DFT results

At the WC level, orthorhombic HfTiGe₂ [Pmma] (ε_[001] = -1.2%, uniaxial) shows a N(E) within ~0.2 eV of EF of 0.487 states/eV per atom. According to DFT-LDA, hexagonal Ga₂TeSe [P6̄m2] (pressurized to 2 GPa) (remark: without LO-TO splitting) has a highest Γ-point phonon frequency of 310 cm⁻¹. At the PET-MAD-S 1.6 (machine-learned potential) level, orthorhombic Sc₆InN₇ [Immm] (ε_[010] = -1.5%, uniaxial) shows an elastic strain energy of 3.070 meV atom⁻¹ and a uniaxial normal stress (compression negative) of -5.691 GPa. According to PET-OMAD-S (machine-learned potential), ZrTi3Si4 [Pm] has an atomic volume of 15 A^3/atom.